Computed values

Formula; Symmetry; Case; Method; Calculated band gap [eV]; expt.
MgIrP (010); P2_1/c; film thickness 10.3 Å; LDA; 0.00; -
Hf2CSe MAX phase (11-20); -; film thickness 6.8 Å; HSEsol; 0.00; -
Sc4IrCu2Zn; R-3m; -; rev-vdW-DF2; 0.00; -
BaLa3; -; thin film exposing the (11-20) face, ca. 11 Å thick; HSE12s; 0.00; -
NbVB2; Pm; -; AM05; 0.00; -
ZrCr2Al4; I4/mmm; -; r2SCAN-L; 0.00; -
Rb4BeP2; -; thin film exposing the (11-20) face, thickness ≈ 9 Å, indices referred to the ordered cell; PBEsol+D3(BJ); 0.33; -
Ti3Ru2; P4/mmm; -; HSEsol; 0.00; -
rubidium tetrabromoaurate(III); P2_1/c; (001) surface plane, film thickness 17.5 Å; r2SCAN; 1.59; -
hafnium triselenide; P2_1/m; -; HSE06+D3(BJ); 0.62; optical gap = 1.02 eV (ZrSe3 type, diffuse reflectance spectroscopy)
GaAlSe3; Cmc21; sheet, 1 layer; HSE06+D3; 2.97; -
ordered Ta0.8Nb0.2C; -; thin film exposing the (001) face, ca. 9 Å thick; PBEsol; 0.00; -